{"compound": "bare W(100)", "system": "one impact of a neutral 15 eV He atom, incident along the normal, on a line that passes 1.86 Å from W at the top and 1.91 Å from W at the top, slab at 0 K", "method": "r²SCAN molecular dynamics", "remark": "one trajectory, not a mean", "total kinetic energy of the atoms remaining at the end of the 280 fs trajectory [eV]": 3.99, "ΔE_pot at end of run (280 fs) [eV]": 9.53, "cumulative energy removed by heat-bath damping at the end of the run (t = 280 fs) [eV]": 1.63}
{"compound": "(100) face of TiN with no adsorbed species", "system": "one impact of a neutral 25 eV Xe atom, incident along the normal, aimed at a point 0.1 Å from the highest Ti atom, on a line that passes 0.10 Å from Ti 0.2 Å below the top and 0.10 Å from N 2.2 Å below the top, slab at 0 K", "method": "r²SCAN molecular dynamics", "remark": "one trajectory, not a mean", "total kinetic energy of the atoms remaining at the end of the 304 fs trajectory [eV]": 4.46, "ΔE_pot at end of run (304 fs) [eV]": 5.42, "cumulative energy removed by heat-bath damping at the end of the run (t = 304 fs) [eV]": 8.00}
{"compound": "fluorinated monoclinic HfO2(-111), with 18.3 F per nm²", "system": "one impact of a neutral 75 eV Ar atom, incident along the normal, aimed at a point 0.1 Å from the highest Hf atom, on a line that passes 0.54 Å from F 1.8 Å above the top and 0.10 Å from Hf at the top, slab at 0 K", "method": "r²SCAN molecular dynamics", "remark": "one trajectory, not a mean", "total kinetic energy of the atoms remaining at the end of the 525 fs trajectory [eV]": 6.95, "ΔE_pot at end of run (525 fs) [eV]": 16.96, "cumulative energy removed by heat-bath damping at the end of the run (t = 525 fs) [eV]": 22.09}
{"compound": "Si(100)-(2×1):Cl with one Cl per dimer Si atom", "system": "one impact of a neutral 75 eV Ar atom, 0° incidence, targeted 0.1 Å from the center of the widest gap between the uppermost atoms, passing 1.90 Å from Si at −1.2 Å and 0.15 Å from Si at −2.5 Å relative to the top, 0 K slab", "method": "r²SCAN molecular dynamics", "remark": "the slab is thin for this impact; one trajectory, not a mean", "total kinetic energy of the atoms remaining at the end of the 544 fs trajectory [eV]": 2.72, "ΔE_pot at end of run (544 fs) [eV]": 13.13, "cumulative energy removed by heat-bath damping at the end of the run (t = 544 fs) [eV]": 8.85}
{"compound": "clean Cu(111)", "system": "one impact of a neutral 50 eV Ar atom, 75° off-normal incidence, aimed along a line 1.76 Å from one top-layer Cu atom and 1.16 Å from another, substrate temperature 0 K", "method": "r²SCAN molecular dynamics", "remark": "one trajectory, not a mean", "total kinetic energy of the atoms remaining at the end of the 208 fs trajectory [eV]": 0.60, "ΔE_pot at end of run (208 fs) [eV]": 0.61, "cumulative energy removed by heat-bath damping at the end of the run (t = 208 fs) [eV]": 0.43}
{"compound": "GaN(0001), with three Cl for every four top Ga atoms", "system": "one impact of a neutral 15 eV Ar atom, incident along the normal, aimed at a point 0.1 Å from the highest atom, which is Cl, on a line that passes 0.13 Å from Cl 2.1 Å above the top and 0.40 Å from Ga at the top, slab at 0 K", "method": "r²SCAN molecular dynamics", "remark": "the total energy wasn't well conserved; one trajectory, not a mean", "total kinetic energy of the atoms remaining at the end of the 337 fs trajectory [eV]": 5.44, "ΔE_pot at end of run (337 fs) [eV]": 5.35, "cumulative energy removed by heat-bath damping at the end of the run (t = 337 fs) [eV]": 2.48}
{"compound": "rearranged form of amorphous Al2O3 with F", "system": "one impact of a neutral 15 eV Ar atom, incident along the normal, aimed at a point 0.1 Å from the highest atom, which is F, on a line that passes 0.07 Å from F 1.3 Å above the top and 0.98 Å from Al at the top, slab at 0 K", "method": "r²SCAN molecular dynamics", "remark": "the total energy wasn't well conserved; one trajectory, not a mean; a learned potential made the glass", "total kinetic energy of the atoms remaining at the end of the 452 fs trajectory [eV]": 3.41, "ΔE_pot at end of run (452 fs) [eV]": 4.65, "cumulative energy removed by heat-bath damping at the end of the run (t = 452 fs) [eV]": 7.20}
{"compound": "clean Ge(100)-p(2×2) with buckled dimers", "system": "one impact of a neutral 25 eV Ar atom, perpendicular incidence, path 1.00 Å from one Ge lying 1.6 Å below the top and 1.57 Å from a second Ge lying 3.0 Å below the top, slab temperature 0 K", "method": "r²SCAN molecular dynamics", "remark": "one trajectory, not a mean", "total kinetic energy of the atoms remaining at the end of the 544 fs trajectory [eV]": 5.79, "ΔE_pot at end of run (544 fs) [eV]": 10.35, "cumulative energy removed by heat-bath damping at the end of the run (t = 544 fs) [eV]": 6.34}
{"compound": "(0001) face of α-quartz SiO2 bearing 9.7 geminal Si–OH per nm², after 2.8 HF per nm² were added", "system": "one impact of a neutral 50 eV Ar atom, incident along the normal, on a line that passes 1.49 Å from H 2.4 Å above the top and 1.65 Å from O 1.6 Å above the top, slab at 0 K", "method": "r²SCAN molecular dynamics", "remark": "the total energy wasn't well conserved; one trajectory, not a mean", "total kinetic energy of the atoms remaining at the end of the 252 fs trajectory [eV]": 15.95, "ΔE_pot at end of run (252 fs) [eV]": 21.14, "cumulative energy removed by heat-bath damping at the end of the run (t = 252 fs) [eV]": 12.44}
{"compound": "reconstructed, unterminated β-Si3N4(0001) slab", "system": "one impact of a neutral 15 eV Ar atom, normal incidence, aimed 0.1 Å from the highest atom (N), path passing 0.10 Å from N at the top and 1.47 Å from Si 0.6 Å below the top, slab at 0 K", "method": "r²SCAN molecular dynamics", "remark": "one trajectory, not a mean", "total kinetic energy of the atoms remaining at the end of the 224 fs trajectory [eV]": 2.14, "ΔE_pot at end of run (224 fs) [eV]": 3.11, "cumulative energy removed by heat-bath damping at the end of the run (t = 224 fs) [eV]": 5.33}
{"compound": "two-dimensional WSe2 monolayer", "system": "one impact of a neutral 25 eV Xe atom, at normal incidence, lateral offsets 0.51 Å from Se at the top and 1.48 Å from W 1.7 Å down from the top, surface at 0 K", "method": "r²SCAN molecular dynamics", "remark": "one trajectory, not a mean", "total kinetic energy of the atoms remaining at the end of the 563 fs trajectory [eV]": 5.42, "ΔE_pot at end of run (563 fs) [eV]": 13.75, "cumulative energy removed by heat-bath damping at the end of the run (t = 563 fs) [eV]": 3.69}